| crystal | symmetry | case | theory | remark | result |
|---|---|---|---|---|---|
| GeSi3 | Pmn21 | (100) surface, 7.8 Å film, hydrogen-capped | GGA-PBE | - | ionization potential (IP) 4.70 eV |
| hexagonal TaCrSe4 | P-6m2 | - | GGA-PBEsol | doubtful | mean density of states in a window of roughly ±0.4 eV centred on E_F 0.476 states/eV per atom |